Relaxed structures from a DFT study of Mg on Si's site at the perfect screw dislocation in Si (Fd-3m)

They can include metastable forms and reference structures, such as a clean host or a free molecule. Learned potentials proposed many of the starting structures, and made any amorphous part.

The defect in the dipole's cell (MgSi575, charge -2), relaxed in r2SCAN:
576
Lattice="20.3435 -18.8596 1.9249 19.8426 18.8596 -1.9245 0 0 15.3992" pbc="T T T"
Si 28.89 9.81 -0.956
Si 13.282 8.968 -0.697
Si 26.656 9.065 -0.737
Si 13.281 6.612 -0.63
Si 15.501 9.779 -0.556
Si 24.41 13.012 -0.575
Si 17.763 5.877 -0.465
Si 24.441 5.919 -0.534
Si 19.982 6.684 -0.454
Si 19.972 9.041 -0.495
Si 22.194 9.846 -0.537
Si 15.498 12.138 -0.525
Si 22.187 12.205 -0.484
Si 17.718 12.938 -0.444
Si 17.791 3.522 -0.326
Si 17.694 15.294 -0.314
Si 19.908 16.107 -0.289
Si 15.734 0.361 -0.036
Si 39.072 0.388 0.019
Si 19.858 18.459 -0.036
Si 5.596 0.442 0.08
Si 24.653 -3.501 0.388
Si 13.504 -2.814 0.355
Si 5.487 2.787 0.357
Si 34.527 3.476 0.401
Si 26.874 -2.693 0.521
Si 28.773 0.546 0.468
Si 32.311 2.655 0.538
Si 11.319 -3.705 0.641
Si 7.719 3.509 0.606
Si 11.306 -6.024 0.718
Si 7.713 5.884 0.7
Si 29.153 -6.666 0.833
Si 30.014 6.666 0.848
Si 30.02 9.025 0.923
Si 9.054 -6.69 1.044
Si 9.928 6.651 1.046
Si 9.929 9.014 0.966
Si 31.375 -5.915 1.187
Si 27.758 6.009 1.176
Si 12.166 9.752 1.192
Si 25.544 9.852 1.234
Si 31.365 -3.549 1.267
Si 12.206 2.676 1.345
Si 27.746 3.691 1.253
Si 14.412 5.838 1.338
Si 25.543 12.216 1.298
Si 6.763 -2.665 1.378
Si 16.632 6.647 1.435
Si 23.323 6.707 1.399
Si 16.624 9.004 1.385
Si 23.317 9.065 1.371
Si 18.846 9.808 1.43
Si 14.382 12.911 1.396
Si 4.543 -3.485 1.5
Si 33.588 -2.798 1.537
Si 25.564 2.793 1.534
Si 14.428 3.482 1.486
Si 21.103 5.904 1.478
Si 18.837 12.163 1.474
Si 21.055 12.97 1.465
Si 10.286 -0.551 1.6
Si 18.914 2.736 1.633
Si 21.125 3.547 1.608
Si 21.026 15.324 1.606
Si 25.496 0.431 1.84
Si 16.778 -0.433 1.947
Si 23.33 -0.379 1.915
Si 33.523 -0.449 1.861
Si 2.203 0.418 1.912
Si 12.406 0.352 1.879
Si 18.983 0.384 1.893
Si 35.734 0.359 1.939
Si 6.678 -0.34 2.026
Si 19.159 -16.119 2.184
Si 21.369 -15.304 2.204
Si 21.281 -3.539 2.203
Si 16.831 -2.786 2.18
Si 23.492 -2.723 2.247
Si 21.351 -12.948 2.333
Si 19.091 -6.7 2.335
Si 21.309 -5.893 2.344
Si 14.619 -3.591 2.286
Si 35.661 2.705 2.274
Si 4.363 3.576 2.284
Si 16.884 -12.218 2.376
Si 23.569 -12.145 2.406
Si 16.878 -9.861 2.424
Si 23.57 -9.787 2.437
Si 19.099 -9.056 2.379
Si 14.631 -5.945 2.418
Si 14.661 -13.023 2.47
Si 25.796 -6.623 2.508
Si 10.155 -2.775 2.509
Si 12.412 -9.092 2.624
Si 25.79 -8.979 2.574
Si 12.416 -6.743 2.63
Si 28.041 -3.483 2.57
Si 31.151 3.489 2.573
Si 28.033 -5.854 2.694
Si 8.815 2.865 2.652
Si 31.147 5.851 2.705
Si 8.712 0.56 2.93
Si 28.752 0.6 2.92
Si 28.891 9.829 2.902
Si 7.934 -5.868 3.035
Si 11.062 5.845 3.038
Si 32.513 -6.76 3.107
Si 28.893 2.908 3.118
Si 26.655 9.087 3.143
Si 7.946 -3.498 3.154
Si 30.254 -2.761 3.199
Si 11.064 3.48 3.178
Si 13.29 6.622 3.225
Si 26.652 6.735 3.152
Si 13.285 8.978 3.159
Si 24.434 5.935 3.325
Si 15.506 9.779 3.298
Si 22.191 9.84 3.311
Si 15.498 12.136 3.332
Si 24.407 13.003 3.263
Si 17.756 5.87 3.384
Si 19.976 6.679 3.393
Si 19.969 9.035 3.353
Si 22.185 12.198 3.363
Si 17.718 12.94 3.408
Si 34.712 -3.592 3.452
Si 3.393 -2.716 3.483
Si 15.565 2.697 3.471
Si 17.781 3.513 3.521
Si 24.446 3.58 3.451
Si 17.692 15.295 3.546
Si 36.925 -2.785 3.559
Si 22.236 2.771 3.558
Si 19.904 16.108 3.568
Si 26.727 -0.334 3.745
Si 3.248 -0.376 3.824
Si 20.087 -0.403 3.848
Si 36.891 -0.431 3.81
Si 15.605 0.355 3.824
Si 22.27 0.419 3.82
Si 39.094 0.384 3.849
Si 19.845 18.459 3.839
Si 13.381 -0.461 3.926
Si 5.412 0.436 3.899
Si 32.502 0.358 3.88
Si 22.496 -16.092 4.102
Si 18.034 -15.344 4.145
Si 17.95 -3.571 4.12
Si 20.158 -2.755 4.096
Si 30.377 -0.545 4.15
Si 24.635 -3.484 4.236
Si 13.491 -2.805 4.206
Si 5.475 2.795 4.209
Si 18.01 -12.987 4.279
Si 24.69 -12.93 4.334
Si 20.229 -12.179 4.268
Si 20.223 -9.822 4.307
Si 22.445 -9.017 4.347
Si 15.755 -6.728 4.33
Si 22.44 -6.658 4.294
Si 17.972 -5.926 4.253
Si 34.52 3.484 4.26
Si 13.537 -12.242 4.44
Si 15.757 -9.085 4.364
Si 24.661 -5.848 4.389
Si 26.855 -2.666 4.355
Si 32.296 2.683 4.404
Si 26.913 -12.149 4.503
Si 13.538 -9.889 4.503
Si 26.914 -9.794 4.515
Si 11.259 -3.526 4.457
Si 7.66 3.683 4.492
Si 11.266 -5.901 4.554
Si 7.672 6.001 4.565
Si 29.148 -6.685 4.683
Si 30.014 6.658 4.695
Si 29.143 -9.043 4.759
Si 9.931 9.02 4.815
Si 30.018 9.019 4.768
Si 9.05 -6.667 4.902
Si 9.925 6.664 4.889
Si 31.401 -6.019 5.008
Si 27.784 5.925 5.037
Si 31.403 -3.695 5.074
Si 27.788 3.566 5.131
Si 12.166 9.758 5.053
Si 25.526 9.885 5.088
Si 6.772 -2.696 5.199
Si 12.216 2.648 5.225
Si 14.411 5.831 5.194
Si 16.626 9 5.238
Si 23.31 9.071 5.224
Si 25.527 12.235 5.154
Si 4.549 -3.501 5.338
Si 14.436 3.469 5.345
Si 21.095 5.911 5.329
Si 16.633 6.641 5.288
Si 23.313 6.714 5.255
Si 18.849 9.807 5.28
Si 18.841 12.164 5.324
Si 14.379 12.916 5.25
Si 21.062 12.972 5.314
Si 33.591 -2.812 5.381
Si 25.568 2.794 5.379
Si 8.694 0.532 5.452
Si 18.906 2.738 5.482
Si 21.116 3.556 5.461
Si 21.038 15.329 5.455
Si 33.65 -0.455 5.72
Si 6.575 -0.371 5.734
Si 18.963 0.384 5.726
Si 25.626 0.442 5.658
Si 16.776 -0.435 5.754
Si 23.418 -0.37 5.754
Si 2.205 0.415 5.81
Si 35.823 0.355 5.785
Si 12.304 0.323 5.874
Si 19.168 -16.125 6.031
Si 16.826 -2.786 6.023
Si 21.378 -15.314 6.05
Si 14.617 -3.595 6.132
Si 21.282 -3.532 6.054
Si 23.494 -2.716 6.104
Si 35.671 2.697 6.118
Si 4.359 3.572 6.14
Si 21.355 -12.959 6.181
Si 16.882 -12.214 6.228
Si 19.098 -9.053 6.232
Si 19.091 -6.697 6.188
Si 21.309 -5.889 6.195
Si 14.66 -13.017 6.329
Si 23.574 -12.156 6.256
Si 16.877 -9.857 6.276
Si 23.567 -9.8 6.286
Si 14.632 -5.95 6.259
Si 12.407 -9.088 6.446
Si 25.793 -9.017 6.417
Si 12.409 -6.732 6.432
Si 25.785 -6.655 6.351
Si 28.004 -3.507 6.393
Si 8.824 2.755 6.36
Si 31.119 3.478 6.446
Si 28.011 -5.874 6.537
Si 10.165 -2.882 6.503
Si 31.131 5.848 6.559
Si 30.35 -0.583 6.656
Si 28.889 9.819 6.748
Si 10.27 -0.577 6.78
Si 7.917 -5.861 6.895
Si 30.252 -2.896 6.92
Si 11.044 5.847 6.883
Si 32.511 -6.756 6.982
Si 7.916 -3.496 7.033
Si 11.032 3.479 7.002
Si 26.641 6.754 6.962
Si 13.282 8.972 7.011
Si 26.648 9.095 6.969
Si 28.887 2.795 7.05
Si 13.28 6.615 7.073
Si 15.503 9.778 7.147
Si 24.411 13.012 7.129
Si 17.764 5.877 7.239
Si 24.434 5.933 7.169
Si 19.982 6.686 7.25
Si 19.972 9.042 7.208
Si 22.194 9.847 7.167
Si 15.497 12.136 7.182
Si 22.187 12.205 7.219
Si 34.697 -3.587 7.314
Si 3.413 -2.719 7.327
Si 15.583 2.705 7.331
Si 24.453 3.578 7.303
Si 17.718 12.937 7.257
Si 36.913 -2.785 7.414
Si 22.239 2.773 7.401
Si 17.793 3.523 7.379
Si 17.693 15.292 7.392
Si 19.906 16.106 7.412
Si 32.381 0.308 7.597
Si 22.271 0.421 7.637
Si 13.572 -0.453 7.747
Si 3.375 -0.376 7.685
Si 20.072 -0.401 7.683
Si 26.612 -0.398 7.662
Si 36.878 -0.437 7.694
Si 15.736 0.363 7.67
Si 39.065 0.383 7.711
Si 19.846 18.458 7.663
Si 5.599 0.442 7.783
Si 20.157 -2.752 7.947
Si 28.708 0.562 7.869
Si 22.491 -16.092 7.964
Si 18.039 -15.343 7.989
Si 17.946 -3.565 7.97
Si 18.011 -12.989 8.126
Si 20.229 -12.183 8.113
Si 22.433 -6.668 8.142
Si 17.967 -5.922 8.104
Si 24.629 -3.511 8.08
Si 13.506 -2.812 8.057
Si 5.488 2.786 8.059
Si 34.517 3.463 8.097
Si 24.691 -12.932 8.193
Si 20.222 -9.828 8.154
Si 15.751 -9.084 8.216
Si 22.441 -9.024 8.195
Si 15.748 -6.726 8.182
Si 24.653 -5.871 8.234
Si 26.842 -2.716 8.219
Si 32.297 2.639 8.226
Si 13.522 -12.233 8.293
Si 11.32 -3.701 8.342
Si 7.72 3.511 8.306
Si 26.906 -12.132 8.401
Si 13.523 -9.868 8.35
Si 26.908 -9.783 8.393
Si 11.307 -6.019 8.418
Si 7.713 5.886 8.401
Si 29.144 -6.682 8.527
Si 29.145 -9.041 8.609
Si 30.016 6.671 8.551
Si 30.022 9.029 8.622
Si 9.055 -6.683 8.745
Si 9.928 6.657 8.747
Si 9.927 9.021 8.667
Si 31.373 -5.937 8.848
Si 31.35 -3.59 8.941
Si 27.756 3.707 8.948
Si 27.759 6.022 8.861
Si 12.159 9.776 8.892
Si 25.545 9.854 8.948
Si 12.205 2.678 9.047
Si 14.41 5.846 9.043
Si 25.543 12.217 9.006
Si 6.764 -2.664 9.08
Si 16.632 6.649 9.137
Si 23.325 6.71 9.108
Si 16.624 9.006 9.089
Si 23.317 9.067 9.075
Si 18.845 9.81 9.132
Si 14.373 12.925 9.094
Si 4.544 -3.485 9.203
Si 33.561 -2.798 9.236
Si 25.58 2.788 9.222
Si 14.426 3.487 9.189
Si 21.105 5.906 9.182
Si 18.835 12.166 9.177
Si 21.054 12.97 9.167
Si 10.287 -0.549 9.302
Si 18.919 2.737 9.337
Si 21.131 3.55 9.316
Si 21.025 15.324 9.308
Si 25.518 0.427 9.53
Si 23.344 -0.379 9.607
Si 33.463 -0.449 9.553
Si 2.195 0.416 9.611
Si 12.406 0.354 9.581
Si 18.989 0.386 9.606
Si 35.686 0.35 9.612
Si 16.783 -0.432 9.654
Si 6.679 -0.339 9.729
Si 19.155 -16.126 9.886
Si 21.365 -15.311 9.904
Si 21.288 -3.537 9.905
Si 16.834 -2.785 9.883
Si 21.344 -12.958 10.033
Si 19.092 -6.701 10.035
Si 21.31 -5.892 10.045
Si 14.622 -3.589 9.987
Si 23.5 -2.722 9.953
Si 35.642 2.699 9.979
Si 4.362 3.575 9.985
Si 16.878 -12.224 10.075
Si 23.561 -12.158 10.106
Si 16.875 -9.865 10.123
Si 23.557 -9.805 10.137
Si 19.097 -9.058 10.08
Si 14.633 -5.944 10.118
Si 14.654 -13.031 10.169
Si 25.771 -6.661 10.203
Si 28.007 -3.563 10.235
Si 10.155 -2.773 10.21
Si 12.414 -9.09 10.323
Si 25.772 -9.006 10.274
Si 12.418 -6.742 10.329
Si 28.775 0.578 10.279
Si 31.157 3.476 10.264
Si 27.993 -5.901 10.38
Si 8.815 2.868 10.353
Si 31.154 5.84 10.398
Si 8.712 0.562 10.631
Si 28.894 9.823 10.604
Si 7.934 -5.867 10.738
Si 11.06 5.852 10.739
Si 32.497 -6.729 10.809
Si 30.183 -2.815 10.769
Si 28.912 2.834 10.759
Si 26.664 9.066 10.849
Si 7.947 -3.498 10.855
Si 11.062 3.485 10.879
Si 13.285 6.639 10.926
Si 26.67 6.707 10.862
Si 13.276 9.001 10.862
Si 24.445 5.925 11.026
Si 15.502 9.788 10.997
Si 22.191 9.84 11.014
Si 15.492 12.146 11.029
Si 24.406 13.002 10.968
Si 24.468 3.569 11.149
Si 17.756 5.871 11.085
Si 19.977 6.679 11.096
Si 19.969 9.036 11.055
Si 22.184 12.198 11.065
Si 17.712 12.947 11.108
Si 34.696 -3.578 11.152
Si 3.392 -2.716 11.185
Si 15.566 2.698 11.171
Si 17.782 3.514 11.222
Si 17.686 15.304 11.242
Si 36.912 -2.78 11.255
Si 22.255 2.766 11.258
Si 19.9 16.111 11.266
Si 26.809 -0.335 11.377
Si 3.243 -0.376 11.524
Si 36.856 -0.425 11.499
Si 15.606 0.355 11.526
Si 22.306 0.414 11.527
Si 39.068 0.383 11.542
Si 19.831 18.461 11.533
Si 13.381 -0.461 11.628
Si 20.113 -0.4 11.556
Si 5.408 0.437 11.599
Si 32.518 0.404 11.573
Si 22.494 -16.093 11.803
Si 18.019 -15.35 11.842
Si 17.957 -3.569 11.821
Si 20.169 -2.753 11.799
Si 24.667 -3.477 11.933
Si 13.491 -2.806 11.906
Si 5.475 2.796 11.91
Si 18.006 -12.991 11.978
Si 24.69 -12.931 12.034
Si 20.226 -12.181 11.967
Si 20.223 -9.822 12.007
Si 22.445 -9.015 12.047
Si 15.758 -6.727 12.03
Si 22.447 -6.653 11.995
Si 17.976 -5.924 11.954
Si 26.898 -2.661 12.034
Mg 30.22 -0.543 12.044
Si 34.521 3.513 11.964
Si 13.539 -12.243 12.143
Si 15.758 -9.083 12.064
Si 24.672 -5.844 12.086
Si 32.323 2.692 12.096
Si 26.913 -12.148 12.205
Si 13.54 -9.892 12.201
Si 26.915 -9.793 12.216
Si 11.259 -3.529 12.157
Si 7.66 3.686 12.194
Si 11.266 -5.904 12.255
Si 7.673 6.005 12.267
Si 29.145 -6.671 12.377
Si 30.026 6.637 12.392
Si 29.143 -9.03 12.46
Si 9.931 9.032 12.515
Si 30.02 9.003 12.467
Si 9.051 -6.672 12.603
Si 9.925 6.674 12.591
Si 31.387 -5.961 12.712
Si 31.355 -3.626 12.728
Si 27.816 5.849 12.732
Si 27.835 3.463 12.833
Si 12.159 9.788 12.761
Si 25.531 9.871 12.788
Si 6.772 -2.696 12.899
Si 12.215 2.648 12.923
Si 14.409 5.833 12.889
Si 16.624 9.004 12.935
Si 23.313 9.064 12.923
Si 25.53 12.225 12.855
Si 14.375 12.93 12.948
Si 4.549 -3.501 13.04
Si 14.434 3.47 13.041
Si 21.099 5.905 13.028
Si 16.631 6.644 12.986
Si 23.318 6.705 12.953
Si 18.846 9.809 12.979
Si 18.839 12.167 13.021
Si 21.06 12.975 13.013
Si 33.562 -2.779 13.066
Si 25.593 2.775 13.076
Si 8.692 0.532 13.151
Si 18.911 2.736 13.179
Si 21.123 3.55 13.157
Si 21.036 15.332 13.152
Si 25.726 0.432 13.34
Si 6.573 -0.372 13.432
Si 33.637 -0.42 13.405
Si 18.971 0.384 13.424
Si 16.782 -0.437 13.452
Si 23.491 -0.374 13.453
Si 2.195 0.417 13.507
Si 35.814 0.353 13.497
Si 12.3 0.322 13.573
Si 19.159 -16.125 13.728
Si 21.372 -15.314 13.748
Si 16.827 -2.787 13.721
Si 14.617 -3.597 13.831
Si 21.301 -3.526 13.756
Si 23.52 -2.716 13.802
Si 35.669 2.7 13.815
Si 4.358 3.576 13.839
Si 21.355 -12.957 13.88
Si 16.892 -12.199 13.927
Si 19.105 -9.044 13.932
Si 19.1 -6.689 13.888
Si 21.319 -5.882 13.896
Si 14.677 -12.998 14.033
Si 23.574 -12.152 13.956
Si 16.886 -9.846 13.975
Si 23.571 -9.794 13.986
Si 14.631 -5.952 13.959
Si 12.406 -9.095 14.145
Si 25.798 -9.007 14.117
Si 12.408 -6.737 14.131
Si 25.8 -6.643 14.052
Si 28.039 -3.484 14.093
Si 8.824 2.754 14.059
Si 31.128 3.458 14.143
Si 28.026 -5.852 14.24
Si 10.163 -2.884 14.203
Si 31.136 5.83 14.262
Si 10.268 -0.579 14.478
Si 7.917 -5.864 14.594
Si 30.276 -2.838 14.65
Si 30.371 -0.515 14.641
Si 11.044 5.847 14.58
Si 32.498 -6.716 14.686
Si 7.916 -3.499 14.733
Si 11.032 3.479 14.7
Si 26.658 6.713 14.651
Si 28.92 2.725 14.813
Si 34.689 -3.571 14.988
Si 3.411 -2.717 15.026
Si 15.582 2.702 15.026
Si 24.458 3.563 14.993
Si 36.908 -2.777 15.112
Si 22.242 2.764 15.098
Si 22.296 0.41 15.323
Si 13.569 -0.455 15.443
Si 3.371 -0.373 15.38
Si 20.087 -0.403 15.377
Si 26.686 -0.365 15.415
Si 36.887 -0.428 15.395
Si 32.432 0.327 15.352
Si 20.159 -2.754 15.642
Si 22.488 -16.089 15.662
Si 18.035 -15.34 15.689
Si 17.947 -3.565 15.668
Si 18.015 -12.984 15.825
Si 20.232 -12.178 15.813
Si 22.444 -6.66 15.844
Si 17.967 -5.921 15.802
Si 24.693 -12.928 15.893
Si 20.227 -9.822 15.854
Si 15.752 -9.084 15.915
Si 22.448 -9.017 15.895
Si 15.748 -6.727 15.881
Si 24.666 -5.859 15.935
Si 13.524 -12.233 15.994
Si 26.908 -12.126 16.102
Si 13.522 -9.87 16.052
Si 26.913 -9.775 16.092
Si 29.149 -9.029 16.314
